Computed values

formula	space group	case	functional	calculated E_LUMO − E_HOMO [eV]
GeSi3	Pmm2	under +1% of biaxial strain in the (100) plane ({110} on the underlying cubic axes)	GFN1-xTB (tight binding)	0.025
Ga₄AsSb₃	Amm2	-	revTPSS	0.000